DFT-r2SCAN predicts that AgZr₂Mg₂ in I4/mmm, #139 has a bare plasma frequency ω_pl of 4.39 eV, an RMS Fermi velocity of 4.99 ×10⁵ m/s, a ρλ of 14.3 ×10⁻¹⁶ Ω m², a minimum plasma energy ħω_p of 3.64 eV, a highest plasma frequency ω_p in any direction of 4.72 eV and a best-axis ρλ of 12.0 ×10⁻¹⁶ Ω m².